compound; system; method; remark; result
SiHCl2(ads) → SiHCl(ads) + Cl(ads) on Si-terminated NiSi2(111); -; harmonic transition-state theory on rev-vdW-DF2; this method missed its lab check on barriers; "log10(kf/s⁻¹) at 200 °C 4.9; log10(kf/s⁻¹) at 300 °C 6.2; log10(kf/s⁻¹) at 400 °C 7.1; base-10 logarithm of the per-site reverse rate constant in s⁻¹ at 300 °C and unit coverages 5.6"
reaction Ni(dmap)* → Ni(CH3N(CH2)CH2CH(CH3)O)* + H* on Ni(111); dmap: 1-dimethylamino-2-propoxide; harmonic transition-state theory on r2SCAN+rVV10//rev-vdW-DF2; the same calculation in rev-vdW-DF2 missed its lab check on barriers; "log10(kf/s⁻¹) at 200 °C 0.8; log10(kf/s⁻¹) at 300 °C 2.8; log10(kf/s⁻¹) at 400 °C 4.3; base-10 logarithm of the per-site reverse rate constant in s⁻¹ at 300 °C and unit coverages 2.8"
surface reaction cyclo[CCH2CH(O)CHCHCH](ads) → cyclo[CCHCH(O)CHCHCH](ads) + H(ads) on Mo(110); -; harmonic transition-state theory on RPBE//rev-vdW-DF2; -; "log10(kf/s⁻¹) at 200 °C 9.7; log10(kf/s⁻¹) at 300 °C 10.3; log10(kf/s⁻¹) at 400 °C 10.8; base-10 logarithm of the per-site reverse rate constant in s⁻¹ at 300 °C and unit coverages 6.6"
the reaction BBB* → B2* + B* on Ni/Si-terminated NiSi(111); -; harmonic transition-state theory on RPBE//rev-vdW-DF2; "the surface itself rearranges; the saddle has no imaginary mode on a rigid slab; the barrier may be too low, as DFT didn't follow the whole path"; "log10(kf/s⁻¹) at 200 °C 4.9; log10(kf/s⁻¹) at 300 °C 6.4; log10(kf/s⁻¹) at 400 °C 7.3"
the reaction SiClN(C(CH3)(NCH(CH3)2))(CH(CH3)2)* → iPr-amd* + SiCl* on Co/Si-terminated CoSi2(110); iPr-amd: N,N'-diisopropylacetamidinate; harmonic transition-state theory on r2SCAN+rVV10//rev-vdW-DF2; "the same calculation in rev-vdW-DF2 missed its lab check on barriers; no saddle, as the path falls straight to the products"; "log10(kf/s⁻¹) at 200 °C 8.3; log10(kf/s⁻¹) at 300 °C 9.1; log10(kf/s⁻¹) at 400 °C 9.6; base-10 logarithm of the per-site reverse rate constant in s⁻¹ at 300 °C and unit coverages 1.7"
N-N bond scission in adsorbed N2 to give 2 N* on Ru(10-11); -; harmonic transition-state theory on rev-vdW-DF2; this method missed its lab check on barriers; "log10(kf/s⁻¹) at 200 °C 4.3; log10(kf/s⁻¹) at 300 °C 5.8; log10(kf/s⁻¹) at 400 °C 6.9; base-10 logarithm of the per-site reverse rate constant in s⁻¹ at 300 °C and unit coverages -7.3; log10 of the reactive sticking probability at 300 °C -2.7"
H-elimination step cyclo[CCHCHCHCH]* → cyclo[CCCHCHCH]* + H* on a CoAl(110) slab with Al/Co termination; -; harmonic transition-state theory on rev-vdW-DF2; this method missed its lab check on barriers; "log10(kf/s⁻¹) at 200 °C 9.9; log10(kf/s⁻¹) at 300 °C 10.5; log10(kf/s⁻¹) at 400 °C 10.9; base-10 logarithm of the per-site reverse rate constant in s⁻¹ at 300 °C and unit coverages 5.1"
reaction Al(N(CH3)2)Cl* → AlCl* + N(CH3)2* on Al-terminated θ-CuAl2(001); -; harmonic transition-state theory on RPBE//rev-vdW-DF2; the surface itself rearranges; "log10(kf/s⁻¹) at 200 °C 4.2; log10(kf/s⁻¹) at 300 °C 5.9; log10(kf/s⁻¹) at 400 °C 7.1"
the reaction TiCpCl* → TiCl* + (Cp)* on Si-terminated C54-TiSi2(111) precovered with 8.8 Si per nm²; 1.36 nm² cell; harmonic transition-state theory on optB88-vdW//rev-vdW-DF2; "the same calculation in rev-vdW-DF2 missed its lab check on clean surfaces' barriers; the saddle is mainly another motion than the bond's breaking"; "log10(kf/s⁻¹) at 200 °C 0.6; log10(kf/s⁻¹) at 300 °C 2.9; log10(kf/s⁻¹) at 400 °C 4.4; base-10 logarithm of the per-site reverse rate constant in s⁻¹ at 300 °C and unit coverages 11.7"
the reaction H2O* + I* → HI* + OH* on Al/Ir-terminated IrAl(110); -; harmonic transition-state theory on RPBE//rev-vdW-DF2; the saddle is mainly another motion than the bond's breaking; "lg(kf/s⁻¹) at 200 °C, site-normalised, unit coverages -1.6; lg(kf/s⁻¹) at 300 °C, site-normalised, unit coverages 0.8; lg(kf/s⁻¹) at 400 °C, site-normalised, unit coverages 2.5; base-10 logarithm of the per-site reverse rate constant in s⁻¹ at 300 °C and unit coverages 12.1"
reaction Ti(N(CH3)2)2(NH)* → Ti(N(CH3)2)(NH)* + N(CH3)2* on N/Ti-terminated TiN(100); -; harmonic transition-state theory on r2SCAN+rVV10//rev-vdW-DF2; the same calculation in rev-vdW-DF2 missed its lab check on barriers; "log10(kf/s⁻¹) at 200 °C -7.1; log10(kf/s⁻¹) at 300 °C -3.6; log10(kf/s⁻¹) at 400 °C -1.2; base-10 logarithm of the per-site reverse rate constant in s⁻¹ at 300 °C and unit coverages 6.1"
breakdown of RhCl(PF3)* into RhCl* and PF3* on an Rh(111) surface carrying a preadsorbed I layer of 4.0 atoms per nm²; simulation cell of 1.01 nm² in the surface plane; harmonic transition-state theory on r2SCAN+rVV10//rev-vdW-DF2; "the same calculation in rev-vdW-DF2 missed its lab check on clean surfaces' barriers; the barrier may be too high, as the path starts above the reactants' lowest state; the slab's lower magnetic state isn't used"; "log10(kf/s⁻¹) at 200 °C 1.4; log10(kf/s⁻¹) at 300 °C 3.3; log10(kf/s⁻¹) at 400 °C 4.6; base-10 logarithm of the per-site reverse rate constant in s⁻¹ at 300 °C and unit coverages 0.6"
Al(C2H5)F* fragmentation step giving AlF* + C2H5* on a NiAl(110) slab with an Al/Ni mixed termination; -; harmonic transition-state theory on r2SCAN+rVV10//rev-vdW-DF2; "the same calculation in rev-vdW-DF2 missed its lab check on barriers; the saddle has no imaginary mode on a rigid slab"; "log10(kf/s⁻¹) at 200 °C 3.6; log10(kf/s⁻¹) at 300 °C 5.1; log10(kf/s⁻¹) at 400 °C 6.2; base-10 logarithm of the per-site reverse rate constant in s⁻¹ at 300 °C and unit coverages 12.0"
the reaction RuH2(PF3)* → RuH2* + PF3* on Ru/Si-terminated CsCl-type RuSi(110); -; harmonic transition-state theory on rev-vdW-DF2; "this method missed its lab check on barriers; no saddle was found on the path"; "log10(kf/s⁻¹) at 200 °C 6.7; log10(kf/s⁻¹) at 300 °C 8.0; log10(kf/s⁻¹) at 400 °C 8.8; base-10 logarithm of the per-site reverse rate constant in s⁻¹ at 300 °C and unit coverages 9.1"
BO_ads → B_ads + O_ads on RuAl(100), Al-terminated; -; harmonic transition-state theory on r2SCAN+rVV10//rev-vdW-DF2; the same calculation in rev-vdW-DF2 missed its lab check on barriers; "log10(kf/s⁻¹) at 200 °C -10.0; log10(kf/s⁻¹) at 300 °C -6.1; log10(kf/s⁻¹) at 400 °C -3.3; base-10 logarithm of the per-site reverse rate constant in s⁻¹ at 300 °C and unit coverages 9.7"
reaction Ir(Cp)* + H* → Ir* + CpH* on Ir(111); -; harmonic transition-state theory on optB88-vdW//rev-vdW-DF2; "the same calculation in rev-vdW-DF2 missed its lab check on barriers; the saddle is only one stage's, and another may be higher; DFT didn't follow the whole path"; "lg(kf/s⁻¹) at 200 °C, site-normalised, unit coverages -13.2; lg(kf/s⁻¹) at 300 °C, site-normalised, unit coverages -8.9; lg(kf/s⁻¹) at 400 °C, site-normalised, unit coverages -5.8; base-10 logarithm of the per-site reverse rate constant in s⁻¹ at 300 °C and unit coverages 2.2"
reaction Ti(N(CH3)2)2Cl* + AlH3Cl* → TiH(N(CH3)2)2Cl* + AlH2Cl* on Al-terminated γ-TiAl(110); -; harmonic transition-state theory on rev-vdW-DF2; "this method missed its lab check on barriers; a bond is so stretched that an adsorbate may be little more than its pieces"; "lg(kf/s⁻¹) at 200 °C, site-normalised, unit coverages 9.6; lg(kf/s⁻¹) at 300 °C, site-normalised, unit coverages 10.2; lg(kf/s⁻¹) at 400 °C, site-normalised, unit coverages 10.6; base-10 logarithm of the per-site reverse rate constant in s⁻¹ at 300 °C and unit coverages 8.7"
surface reaction Mo(NH2)(CO)4(ads) → Mo(NH2)(CO)3(ads) + CO(ads) on Mo/N-terminated β-Mo2N(001); -; harmonic transition-state theory on RPBE//rev-vdW-DF2; -; "log10(kf/s⁻¹) at 200 °C 13.0; log10(kf/s⁻¹) at 300 °C 13.1; log10(kf/s⁻¹) at 400 °C 13.1; base-10 logarithm of the per-site reverse rate constant in s⁻¹ at 300 °C and unit coverages 12.3"
reaction iPr-dad* → CH3CH(CH3)NCHCNCH(CH3)CH3* + H* on Co/Si-terminated CoSi(100); iPr-dad: 1,4-diisopropyl-1,4-diazabutadiene; harmonic transition-state theory on r2SCAN+rVV10//rev-vdW-DF2; "the same calculation in rev-vdW-DF2 missed its lab check on barriers; the energy of spin polarization is rev-vdW-DF2's; the slab's lower magnetic state isn't used"; "log10(kf/s⁻¹) at 200 °C 9.4; log10(kf/s⁻¹) at 300 °C 10.2; log10(kf/s⁻¹) at 400 °C 10.7"
step Sc(N(CH3)2)* → Sc* + N(CH3)2* on the Al/Sc-terminated Al3Sc(111) surface; -; harmonic transition-state theory on optB88-vdW//rev-vdW-DF2; the same calculation in rev-vdW-DF2 missed its lab check on barriers; "log10(kf/s⁻¹) at 200 °C -0.2; log10(kf/s⁻¹) at 300 °C 2.1; log10(kf/s⁻¹) at 400 °C 3.8; base-10 logarithm of the per-site reverse rate constant in s⁻¹ at 300 °C and unit coverages 10.1"
elementary step Si2Cl6_ad → 2 SiCl3_ad on Si-terminated TaSi2(10-12); -; harmonic transition-state theory on rev-vdW-DF2; "this method missed its lab check on barriers; a lower path, on which other bonds change too, may exist; DFT didn't follow the whole path"; "log10(kf/s⁻¹) at 200 °C 6.3; log10(kf/s⁻¹) at 300 °C 7.4; log10(kf/s⁻¹) at 400 °C 8.2; base-10 logarithm of the per-site reverse rate constant in s⁻¹ at 300 °C and unit coverages -4.3; log10 of the reactive sticking probability at 300 °C -5.5"
Rh(CH2CHCH2)2* + H* -> Rh(CH2CHCH2)* + CH3CHCH2* on Al/Rh-terminated RhAl (110); -; harmonic transition-state theory on optB88-vdW//rev-vdW-DF2; the same calculation in rev-vdW-DF2 missed its lab check on barriers; "lg(kf/s⁻¹) at 200 °C, site-normalised, unit coverages 5.2; lg(kf/s⁻¹) at 300 °C, site-normalised, unit coverages 6.7; lg(kf/s⁻¹) at 400 °C, site-normalised, unit coverages 7.8; base-10 logarithm of the per-site reverse rate constant in s⁻¹ at 300 °C and unit coverages 6.9"
CH3CH2CH3(ads) → CH3CHCH3(ads) + H(ads) on tetragonal MoSi2(110) (Mo/Si termination); -; harmonic transition-state theory on RPBE//rev-vdW-DF2; the reactant is unbound in this method, so this means little; "log10(kf/s⁻¹) at 200 °C -0.4; log10(kf/s⁻¹) at 300 °C 1.8; log10(kf/s⁻¹) at 400 °C 3.3"
surface reaction Ta(NH2)F5(ads) → Ta(HF)(NH)F4(ads) on N-terminated ε-TaN(10-11); -; harmonic transition-state theory on r2SCAN+rVV10//rev-vdW-DF2; "the same calculation in rev-vdW-DF2 missed its lab check on barriers; a bond is so stretched that an adsorbate may be little more than its pieces; the barrier may be far too high, as the path may not begin at the reactant's lowest pose; only an estimate, as no saddle converged"; "log10(kf/s⁻¹) at 200 °C -1.1; log10(kf/s⁻¹) at 300 °C 1.4; log10(kf/s⁻¹) at 400 °C 3.1; 300 °C reverse rate constant, log10(k/s⁻¹) 6.2"